Computed values

- gallium(III) antimonide-I, point defect P(Ga): r2SCAN+rVV10 unpaired electron count at charge +2 0.0, unpaired electron count at charge +1 1, unpaired electron count at charge 0 0.0, m_loc(P), q = +1, PAW-sphere projection 0.11 Bohr magnetons
- cubic yttrium sesquioxide [Ia-3], point defect Ru(Y), on the 8a site with 6 O neighbours at a mean 2.28 Å: r²SCAN (remark: the spin is unsure) unpaired electron count at charge -3 2, unpaired electron count at charge -4 1, m_loc(Ru), q = +4, PAW-sphere projection 0.98 Bohr magnetons, m_loc(Ru), q = +3, PAW-sphere projection 1.59 Bohr magnetons, m_loc(Ru), q = +2, PAW-sphere projection 2.19 Bohr magnetons, m_loc(Ru), q = +1, PAW-sphere projection 1.64 Bohr magnetons
- ferroelectric orthorhombic hafnium(IV) oxide, point defect N(i): r²SCAN (remark: the spin is unsure; a lower state may be missing) unpaired electron count at charge +3 0.0, unpaired electron count at charge +2 1, unpaired electron count at charge +1 0.0, unpaired electron count at charge 0 1, unpaired electron count at charge -1 0.0, unpaired electron count at charge -3 0.0
- YAG (yttrium aluminium garnet), point defect Mg(Al), on the 16a site with 6 O neighbours at a mean 1.92 Å: r²SCAN unpaired electron count at charge +1 0.0, unpaired electron count at charge 0 1, unpaired electron count at charge -1 0.0
- c-boron nitride, point defect Si(N): r²SCAN (remark: the spin is unsure) unpaired electron count at charge +1 2, unpaired electron count at charge 0 1, unpaired electron count at charge -1 0.0
- 3C-carborundum [F-43m], vanadium substitutional on C: r²SCAN unpaired electron count at charge +3 0.0, unpaired electron count at charge +2 1, unpaired electron count at charge +1 2, unpaired electron count at charge 0 3, m_loc(V), q = +2, PAW-sphere projection 0.62 Bohr magnetons, m_loc(V), q = +1, PAW-sphere projection 1.18 Bohr magnetons
- alpha-Si3N4 [P31c], interstitial Zn: r²SCAN (remark: the spin is unsure; a lower state may be missing; the guest may have taken a host atom's site) unpaired electron count at charge -3 1, unpaired electron count at charge -4 0.0, m_loc(Zn), q = -3, PAW-sphere projection 0.02 Bohr magnetons
- sinoite (disilicon dinitride oxide), point defect As(Si): r²SCAN unpaired electron count at charge +1 0.0, unpaired electron count at charge -1 0.0, unpaired electron count at charge -3 0.0, unpaired electron count at charge -4 1, m_loc(As), q = -4, PAW-sphere projection 0.39 Bohr magnetons
- beta-gallium sesquioxide, point defect Si(i): r²SCAN (remark: a lower state may be missing) unpaired electron count at charge +4 0.0, unpaired electron count at charge +3 1, unpaired electron count at charge +2 0.0
- wurtzite cadmium(II) selenide, point defect P(Cd): r2SCAN+rVV10 unpaired electron count at charge +3 0.0, unpaired electron count at charge +2 1, unpaired electron count at charge +1 0.0, unpaired electron count at charge 0 1, m_loc(P), q = +2, PAW-sphere projection 0.12 Bohr magnetons, m_loc(P), q = 0, PAW-sphere projection 0.32 Bohr magnetons
- CaF2 [Fm-3m], Si on F's site: r²SCAN (remark: the spin is unsure) unpaired electron count at charge -2 1, unpaired electron count at charge -3 0.0, m_loc(Si), q = +2, PAW-sphere projection 0.28 Bohr magnetons, m_loc(Si), q = 0, PAW-sphere projection 0.28 Bohr magnetons, m_loc(Si), q = -1, PAW-sphere projection 0.54 Bohr magnetons, m_loc(Si), q = -2, PAW-sphere projection 0.26 Bohr magnetons
- tungstenite (tungsten(IV) sulfide) [P63/mmc], point defect Pb(W): r2SCAN+rVV10 (remark: the spin is unsure) unpaired electron count at charge -1 1, unpaired electron count at charge -2 0.0, m_loc(Pb), q = -1, PAW-sphere projection 0.02 Bohr magnetons
- zinc-blende indium monophosphide, point defect K(In): r2SCAN+rVV10 unpaired electron count at charge 0 0.0, unpaired electron count at charge -1 1, unpaired electron count at charge -2 0.0
- zinc-blende cadmium monosulfide, point defect Co(Cd): r²SCAN unpaired electron count at charge +1 4, unpaired electron count at charge 0 3, m_loc(Co), q = +1, PAW-sphere projection 2.65 Bohr magnetons, m_loc(Co), q = 0, PAW-sphere projection 2.48 Bohr magnetons
- Al7InN8 [Cm], point defect K(In), an ordered alloy: r²SCAN unpaired electron count at charge -1 1, unpaired electron count at charge -2 0.0
- anosovite-type tritantalum pentanitride, point defect Y(Ta), on the 4c site with 6 N neighbours at a mean 2.08 Å: r²SCAN (remark: a lower state may be missing) unpaired electron count at charge 0 0.0, unpaired electron count at charge -2 0.0